First-principles data

## reaction Sc(Me-amd)(Cp)* → Sc(Me-amd)* + (Cp)* on Sc/Si-terminated ScSi(010) (axes c < a < b), Me-amd: N,N'-dimethylacetamidinate
rev-vdW-DF2 results
Sc-C distance in the transition state (breaking bond): 3.18 Å
magnitude of the transition state's imaginary frequency (rigid slab): 69 cm-1
net Bader charge on the adsorbate in the transition state: -1.10 e
zero-point correction to the forward barrier: -0.07 eV